DFT results

r2SCAN+rVV10 gives monoclinic PtLa6P2Se3 (No. 12) a N_5d(EF) of La in states/(eV·La atom) of 0.79, a N_4f(EF) of La in states/(eV·La atom) of 0.088, a N_5d(EF) of Pt in states/(eV·Pt atom) of 0.093, a N_3p(EF) of P in states/(eV·P atom) of 0.071 and a N_4p(EF) of Se in states/(eV·Se atom) of 0.069.
r²SCAN predicts that orthorhombic AgCu5 (No. 47) has a mean atoms-in-molecules (AIM) charge on Cu of 0.02 e and a mean atoms-in-molecules (AIM) charge on Ag of -0.12 e.
r²SCAN predicts that rhombohedral HfSc (No. 166) has a NN Hf–Hf separation of 3.09 Å and a NN Sc–Sc separation of 3.22 Å.
r2SCAN+rVV10 shifted to the HSE06 gap gives orthorhombic NaK2OCl (No. 38) a calculated offset of the absorption onset above the band gap of 0.04 eV, a threshold energy for direct absorption of 10 per micrometer of 5.44 eV, an α_dir(589 nm) of 0.00 per μm and a limiting efficiency of a 0.5-micrometre-thick solar cell based on the direct absorption spectrum of 7.1 %.
r2SCAN+rVV10 gives orthorhombic YbSr2Na3Sb2As (No. 38) an average Bader volume per Na atom of 10.1 Å3, an average Bader volume per Sr atom of 22.4 Å3, an average Bader volume per Yb atom of 21.6 Å3, an average Bader volume per Sb atom of 55.1 Å3 and an average Bader volume per As atom of 51.5 Å3.
HSE06 gives tetragonal YCeO2I2 (No. 99) a calculated energy gap of 3.53 eV.
r²SCAN predicts that hexagonal Fe3LaGe2 (No. 194) (remark: metallic, and in good metals electrons carry most of the heat) has a ratio of bulk modulus to shear modulus of 1.83, a longitudinal acoustic velocity of 4.95 km s⁻¹, a transverse sound velocity of 2.78 km s⁻¹, an average sound velocity of 3.10 km s⁻¹, a θ_Debye of 357 K and a minimum lattice thermal conductivity of 0.88 W/(m K).
r²SCAN predicts that monoclinic ScOF (No. 14) has a bulk modulus of 67 GPa.
r²SCAN gives Y4MnS7 (Cm) a Mn-site Vzz of -1.80 ×10²¹ V/m², an EFG asymmetry (Mn) of 0.26, a magnitude of the Mn quadrupole coupling constant of 14.3 MHz and a max. NQR freq. (Mn) of 4.25 MHz.
r²SCAN gives rhombohedral PdBa3NaO6 (No. 167) a μ0M of 0.066 T and a Fermi-level spin polarization of -98 %.
r²SCAN predicts that tetragonal BiAg5F8 (No. 119) has an energy offset between the first and second valence bands of 0.14 eV.
r²SCAN predicts that Zr5TiPd4 (P4/mmm) has an unscreened plasma energy of the conduction electrons of 3.91 eV, a lowest bare plasma energy over all polarisations of 2.48 eV, a lowest-energy plasmon of 11.68 eV, a LSPR quality factor −ε′/ε″ (λ = 633 nm) of 0.64, a solar-weighted absorptance of an optically thick sample of 35 % and a luminous transmittance of a 10 nm thick film of 34 %.
r²SCAN gives orthorhombic BaZnTeO3Cl2 (No. 62) a calculated min. direct gap (incl. SOC) of 4.27 eV.
r2SCAN+rVV10 gives tetragonal Mn2Ca2Si2C (No. 139) an unscreened plasma energy of the conduction electrons of 1.82 eV, a lowest bare plasma energy over all polarisations of 1.55 eV, a lowest-energy plasmon of 14.72 eV, a solar-weighted absorptance of an optically thick sample of 49 %, a luminous transmittance of a 10 nm thick film of 31 % and an energy width ΔE of the hyperbolic window of 0.00 eV.
r2SCAN+U predicts that monoclinic SnCrMgLaO6 (No. 7) has an electron effective mass along the b axis of 1.2 m0, a conduction-band effective mass at 8° from the c axis of 1.6 m0 and a CB effective mass me* at 8° from the a* direction of 1.7 m0.
r2SCAN+rVV10 predicts that triclinic CeS2Cl5 (No. 1) has a net magnetic moment μ of 0.12 μB per atom.